Calculated properties

transition-state theory on ωB97M-V//r2SCAN+rVV10 predicts that the reaction O-H* + AlMe2(OiPr) → O-AlMe2* + iPrOH (AlMe2(OiPr) = isopropoxodimethylaluminium) at a full inhibitor layer of acetic acid (bound by AcOH + OH* → C2H3O2* + H2O; 3.4 per nm²) on amorphous SiO2 film surface with an areal OH density of 4.1/nm² (at a gas pressure of 10 Pa, in a 1.45 nm² simulation cell) (remark: not checked against measurements; one patch of a glass that a learned potential made; the slab has a lower form; with estimated vibrations) has a log10 of the net rate per site in s⁻¹ at 150 °C, for this reaction in the absence of competing ones of 2.4, a log10 of the net rate per site in s⁻¹ at 250 °C, for this reaction in the absence of competing ones of 1.6 and a log10 of the net rate per site in s⁻¹ at 350 °C, for this reaction in the absence of competing ones of 0.8.